[PBEsol] trigonal B5AlSb6 (P3m1) (remark: without LO-TO splitting): highest optical phonon frequency at Γ = 599 1/cm
[r²SCAN] Ni3TeO6 (R3), -3% biaxial strain in the (0001) plane: magnetic moment = 0.20 μB per atom
[PET-OMAD-S (machine-learned potential)] rhombohedral Zr3Si3N8 (R3), (0001) in-plane biaxial strain of +1.2%: ΔE vs. the undeformed cell = 2.508 meV/atom, direction-averaged in-plane stress σ_ip (positive for tension) = 2.924 GPa
[PBEsol] trigonal Ta5W5N12 (P321), sheared by +1.5% between the [11-20] and [1-100] axes: density of states N(E) averaged over approximately E_F ± 0.4 eV = 0.338 states/eV per atom, ΔE vs. the undeformed cell = 0.035 meV/atom, shear stress component = 1.194 GPa
[r²SCAN] cubic potassium bismuthide (Fm-3m), in the Rb3Bi lattice: mean nearest-neighbor separation = 3.899 Å, ⟨d⟩ from the K site to its 8 NNs = 3.899 Å
[r²SCAN] MgLiF3 (Pm-3m): atomic volume = 11.4 Å3/atom
[PET-OMat-S (machine-learned potential)] PdHgPb4 (I422): atomic volume = 27.4 Å3/atom
[PET-OMat-S (machine-learned potential)] hexagonal TaNbC2 (P-6m2): atomic volume = 11.7 Å3/atom